Y2ScAlO6 (space group P-6m2, no. 187), (11-20) slab, 3.5 Å slab by LDA (remark: doubtful: it includes the strain energy of another functional's geometry) -> γ_surf 1.3 J m-2
InGa4AsP4 (space group I-4, no. 82) by PET-OMat-S+D3(BJ) (machine-learned potential) -> G_Hill 42.30 GPa, Young's modulus (Voigt–Reuss–Hill average) 106.8 GPa, elastic stiffness coefficient c11 122.1 GPa, elastic stiffness coefficient c12 46.17 GPa, elastic stiffness coefficient c13 56.42 GPa, elastic stiffness coefficient c33 112.8 GPa
LiBiSeTe (space group Pmn21), (100) surface, 6.7 Å film by HSE06@PBE -> calculated energy gap 1.1 eV
iron monoantimonide (space group P63/mmc, no. 194), (11-20) slab, 4.0 Å slab by PBE -> average distance from each atom to its closest neighbor 2.540 angstrom, film thickness (nucleus to nucleus) 2.856 angstrom, minimum interatomic distance 2.504 angstrom